At the HSE06 level, ScWN3 in P21/m shows a volume of 13.9 Å³/atom.